{"formula": "SiH2I2 adsorbed on Si-terminated TiSi(210) (axes b < c < a)", "xc": "detailed balance with unit sticking on optB88-vdW//rev-vdW-DF2", "remark": "the same calculation in rev-vdW-DF2 missed its lab check on binding energies; some starts fell apart, so it may be short-lived", "log10 of the rate constant for desorption in s⁻¹ at 200 °C": -3.9, "log10 of the rate constant for desorption in s⁻¹ at 300 °C": -0.3, "log10 of the rate constant for desorption in s⁻¹ at 400 °C": 2.2}
{"formula": "CH2CHCCH(ads) on the mixed Ni–Si termination of NiSi(010) (unit cell edges b < a < c)", "xc": "detailed balance with unit sticking on RPBE//rev-vdW-DF2", "remark": "the same calculation in rev-vdW-DF2 missed its lab check on binding energies", "log10 of the rate constant for desorption in s⁻¹ at 200 °C": -4.0, "log10 of the rate constant for desorption in s⁻¹ at 300 °C": 0.1, "log10 of the rate constant for desorption in s⁻¹ at 400 °C": 3.0}
{"formula": "Rh(211) with adsorbed Al(CH3)3", "xc": "detailed balance with unit sticking on RPBE//rev-vdW-DF2", "remark": "the same calculation in rev-vdW-DF2 missed its lab check on binding energies; some starts fell apart, so it may be short-lived", "log10 of the rate constant for desorption in s⁻¹ at 200 °C": 10.9, "log10 of the rate constant for desorption in s⁻¹ at 300 °C": 12.2, "log10 of the rate constant for desorption in s⁻¹ at 400 °C": 13.1}
{"formula": "[AlBr(CH3CH(CH2)CH3)2] adsorbed on Al3Ta(110) terminated by a layer of Al atoms", "xc": "detailed balance with unit sticking on r2SCAN+rVV10//rev-vdW-DF2", "remark": "the same calculation in rev-vdW-DF2 missed its lab check on binding energies; some starts fell apart, so it may be short-lived", "log10 of the rate constant for desorption in s⁻¹ at 200 °C": -0.3, "log10 of the rate constant for desorption in s⁻¹ at 300 °C": 3.0, "log10 of the rate constant for desorption in s⁻¹ at 400 °C": 5.4}
{"formula": "HN(CH3)2 on the silicon-terminated IrSi(011) surface, Miller index referred to axes b < a < c", "xc": "detailed balance with unit sticking on r2SCAN+rVV10//rev-vdW-DF2", "remark": "the same calculation in rev-vdW-DF2 missed its lab check on binding energies", "log10 of the rate constant for desorption in s⁻¹ at 200 °C": -2.9, "log10 of the rate constant for desorption in s⁻¹ at 300 °C": 0.5, "log10 of the rate constant for desorption in s⁻¹ at 400 °C": 2.9}
{"formula": "Pt(111) with adsorbed NO", "xc": "detailed balance with unit sticking on rev-vdW-DF2", "remark": "this method missed its lab check on binding energies", "log10 of the rate constant for desorption in s⁻¹ at 200 °C": -4.6, "log10 of the rate constant for desorption in s⁻¹ at 300 °C": -0.9, "log10 of the rate constant for desorption in s⁻¹ at 400 °C": 1.7}
{"formula": "C6H6 adsorbed on Ru(0001)", "xc": "detailed balance with unit sticking on RPBE//rev-vdW-DF2", "remark": "the same calculation in rev-vdW-DF2 missed its lab check on binding energies", "log10 of the rate constant for desorption in s⁻¹ at 200 °C": 9.6, "log10 of the rate constant for desorption in s⁻¹ at 300 °C": 10.8, "log10 of the rate constant for desorption in s⁻¹ at 400 °C": 11.6}
{"formula": "CO adsorbed on C54-TiSi2(111) with Si termination", "xc": "detailed balance with unit sticking on r2SCAN+rVV10//rev-vdW-DF2", "remark": "the same calculation in rev-vdW-DF2 missed its lab check on binding energies", "log10 of the rate constant for desorption in s⁻¹ at 200 °C": 1.9, "log10 of the rate constant for desorption in s⁻¹ at 300 °C": 4.3, "log10 of the rate constant for desorption in s⁻¹ at 400 °C": 5.9}
{"formula": "HN(CH3)2 adsorbed on Ir(111)", "xc": "detailed balance with unit sticking on optB88-vdW//rev-vdW-DF2", "remark": "the same calculation in rev-vdW-DF2 missed its lab check on binding energies", "log10 of the rate constant for desorption in s⁻¹ at 200 °C": 1.6, "log10 of the rate constant for desorption in s⁻¹ at 300 °C": 4.3, "log10 of the rate constant for desorption in s⁻¹ at 400 °C": 6.2}
{"formula": "adsorbed WO2 on Si-terminated tetragonal WSi2(112)", "xc": "detailed balance with unit sticking on optB88-vdW//rev-vdW-DF2", "remark": "the same calculation in rev-vdW-DF2 missed its lab check on binding energies; the surface itself rearranges", "log10 of the rate constant for desorption in s⁻¹ at 200 °C": -42.9, "log10 of the rate constant for desorption in s⁻¹ at 300 °C": -32.3, "log10 of the rate constant for desorption in s⁻¹ at 400 °C": -24.9}
{"formula": "RuF3 adspecies on the Al termination of RuAl(100)", "xc": "detailed balance with unit sticking on RPBE//rev-vdW-DF2", "remark": "the same calculation in rev-vdW-DF2 missed its lab check on binding energies; some starts fell apart, so it may be short-lived", "log10 of the rate constant for desorption in s⁻¹ at 200 °C": -39.6, "log10 of the rate constant for desorption in s⁻¹ at 300 °C": -29.4, "log10 of the rate constant for desorption in s⁻¹ at 400 °C": -22.3}
{"formula": "adsorbed CO2 on Si-terminated tetragonal MoSi2(112)", "xc": "detailed balance with unit sticking on r2SCAN+rVV10//rev-vdW-DF2", "remark": "the same calculation in rev-vdW-DF2 missed its lab check on binding energies", "log10 of the rate constant for desorption in s⁻¹ at 200 °C": 7.1, "log10 of the rate constant for desorption in s⁻¹ at 300 °C": 8.8, "log10 of the rate constant for desorption in s⁻¹ at 400 °C": 9.9}
{"formula": "AlH2(hfac) adsorbed on Al-terminated θ-CuAl2(001)", "case": "hfac: hexafluoroacetylacetonate", "xc": "detailed balance with unit sticking on rev-vdW-DF2", "remark": "this method missed its lab check on binding energies", "log10 of the rate constant for desorption in s⁻¹ at 200 °C": -9.3, "log10 of the rate constant for desorption in s⁻¹ at 300 °C": -4.4, "log10 of the rate constant for desorption in s⁻¹ at 400 °C": -0.9}
{"formula": "C2H2 on Ni-terminated δ-Ni2Si(100), axes b < a < c", "xc": "detailed balance with unit sticking on r2SCAN+rVV10//rev-vdW-DF2", "remark": "the same calculation in rev-vdW-DF2 missed its lab check on binding energies", "log10 of the rate constant for desorption in s⁻¹ at 200 °C": -7.4, "log10 of the rate constant for desorption in s⁻¹ at 300 °C": -3.1, "log10 of the rate constant for desorption in s⁻¹ at 400 °C": -0.1}
{"formula": "C2H6 adsorbed on Mo/N-terminated β-Mo2N(001)", "xc": "detailed balance with unit sticking on rev-vdW-DF2", "remark": "this method missed its lab check on binding energies", "log10 of the rate constant for desorption in s⁻¹ at 200 °C": 11.5, "log10 of the rate constant for desorption in s⁻¹ at 300 °C": 12.0, "log10 of the rate constant for desorption in s⁻¹ at 400 °C": 12.3}
{"formula": "W(110) with adsorbed AlH2F", "xc": "detailed balance with unit sticking on RPBE//rev-vdW-DF2", "remark": "the same calculation in rev-vdW-DF2 missed its lab check on binding energies; some starts fell apart, so it may be short-lived", "log10 of the rate constant for desorption in s⁻¹ at 200 °C": -13.3, "log10 of the rate constant for desorption in s⁻¹ at 300 °C": -8.1, "log10 of the rate constant for desorption in s⁻¹ at 400 °C": -4.5}
{"formula": "Al/Ir-terminated IrAl(110) with adsorbed AlH2(CH2CHCH2)", "xc": "detailed balance with unit sticking on RPBE//rev-vdW-DF2", "remark": "the same calculation in rev-vdW-DF2 missed its lab check on binding energies; a bond is so stretched that an adsorbate may be little more than its pieces", "log10 of the rate constant for desorption in s⁻¹ at 200 °C": -13.5, "log10 of the rate constant for desorption in s⁻¹ at 300 °C": -8.2, "log10 of the rate constant for desorption in s⁻¹ at 400 °C": -4.5}
{"formula": "Mo(321) with adsorbed BI3", "xc": "detailed balance with unit sticking on optB88-vdW//rev-vdW-DF2", "remark": "the same calculation in rev-vdW-DF2 missed its lab check on binding energies; an adsorbate has partly split; some starts fell apart, so it may be short-lived", "log10 of the rate constant for desorption in s⁻¹ at 200 °C": -7.9, "log10 of the rate constant for desorption in s⁻¹ at 300 °C": -3.8, "log10 of the rate constant for desorption in s⁻¹ at 400 °C": -1.0}
{"formula": "N(CH3)3 adsorbed on Al-terminated γ-TiAl(110)", "xc": "detailed balance with unit sticking on r2SCAN+rVV10//rev-vdW-DF2", "remark": "the same calculation in rev-vdW-DF2 missed its lab check on binding energies; the slab's lower magnetic state isn't used", "log10 of the rate constant for desorption in s⁻¹ at 200 °C": 5.4, "log10 of the rate constant for desorption in s⁻¹ at 300 °C": 7.3, "log10 of the rate constant for desorption in s⁻¹ at 400 °C": 8.6}
{"formula": "CH3C(O)CHCCH2 adspecies on the Si termination of NiSi2(111)", "xc": "detailed balance with unit sticking on rev-vdW-DF2", "remark": "this method missed its lab check on binding energies", "log10 of the rate constant for desorption in s⁻¹ at 200 °C": -9.1, "log10 of the rate constant for desorption in s⁻¹ at 300 °C": -4.0, "log10 of the rate constant for desorption in s⁻¹ at 400 °C": -0.4}
{"formula": "Al/Rh-terminated RhAl(110) with adsorbed AlCl2F", "xc": "detailed balance with unit sticking on rev-vdW-DF2", "remark": "this method missed its lab check on binding energies; some starts fell apart, so it may be short-lived", "log10 of the rate constant for desorption in s⁻¹ at 200 °C": -3.9, "log10 of the rate constant for desorption in s⁻¹ at 300 °C": -0.3, "log10 of the rate constant for desorption in s⁻¹ at 400 °C": 2.3}
{"formula": "Al/Ni-terminated NiAl(110) with adsorbed CH3NCH2", "xc": "detailed balance with unit sticking on rev-vdW-DF2", "remark": "this method missed its lab check on binding energies", "log10 of the rate constant for desorption in s⁻¹ at 200 °C": 6.4, "log10 of the rate constant for desorption in s⁻¹ at 300 °C": 8.4, "log10 of the rate constant for desorption in s⁻¹ at 400 °C": 9.7}
{"formula": "atomic F adsorbed on Ru/Si-terminated CsCl-type RuSi(110)", "xc": "detailed balance with unit sticking on rev-vdW-DF2", "remark": "this method missed its lab check on binding energies", "log10 of the rate constant for desorption in s⁻¹ at 200 °C": -35.1, "log10 of the rate constant for desorption in s⁻¹ at 300 °C": -26.4, "log10 of the rate constant for desorption in s⁻¹ at 400 °C": -20.4}
{"formula": "AlH(N(CH3)2)2 adsorbed on Al-terminated Al3Ti(110)", "xc": "detailed balance with unit sticking on rev-vdW-DF2", "remark": "this method missed its lab check on binding energies", "log10 of the rate constant for desorption in s⁻¹ at 200 °C": -9.4, "log10 of the rate constant for desorption in s⁻¹ at 300 °C": -4.4, "log10 of the rate constant for desorption in s⁻¹ at 400 °C": -0.9}
{"formula": "Cu(111) with adsorbed BH3", "xc": "detailed balance with unit sticking on RPBE//rev-vdW-DF2", "remark": "the same calculation in rev-vdW-DF2 missed its lab check on binding energies", "log10 of the rate constant for desorption in s⁻¹ at 200 °C": 7.5, "log10 of the rate constant for desorption in s⁻¹ at 300 °C": 9.0, "log10 of the rate constant for desorption in s⁻¹ at 400 °C": 10.1}
{"formula": "Ni(111) with adsorbed CH2CO", "xc": "detailed balance with unit sticking on optB88-vdW//rev-vdW-DF2", "remark": "the same calculation in rev-vdW-DF2 missed its lab check on binding energies", "log10 of the rate constant for desorption in s⁻¹ at 200 °C": 3.8, "log10 of the rate constant for desorption in s⁻¹ at 300 °C": 6.2, "log10 of the rate constant for desorption in s⁻¹ at 400 °C": 7.8}
{"formula": "ring-closed CH(SiI3)CHCHCHCH adsorbed on the silicon-terminated (110) face of Mo3Si", "xc": "detailed balance with unit sticking on optB88-vdW//rev-vdW-DF2", "remark": "the same calculation in rev-vdW-DF2 missed its lab check on binding energies", "log10 of the rate constant for desorption in s⁻¹ at 200 °C": -6.1, "log10 of the rate constant for desorption in s⁻¹ at 300 °C": -1.9, "log10 of the rate constant for desorption in s⁻¹ at 400 °C": 1.1}
{"formula": "Co/Si-terminated CoSi(100) with adsorbed CoF2", "xc": "detailed balance with unit sticking on rev-vdW-DF2", "remark": "this method missed its lab check on binding energies; some starts fell apart, so it may be short-lived", "log10 of the rate constant for desorption in s⁻¹ at 200 °C": -15.1, "log10 of the rate constant for desorption in s⁻¹ at 300 °C": -9.4, "log10 of the rate constant for desorption in s⁻¹ at 400 °C": -5.5}
{"formula": "H2 adsorbed on Si-terminated CoSi2(111)", "xc": "detailed balance with unit sticking on optB88-vdW//rev-vdW-DF2", "remark": "the same calculation in rev-vdW-DF2 missed its lab check on binding energies", "log10 of the rate constant for desorption in s⁻¹ at 200 °C": 11.1, "log10 of the rate constant for desorption in s⁻¹ at 300 °C": 11.1, "log10 of the rate constant for desorption in s⁻¹ at 400 °C": 11.0}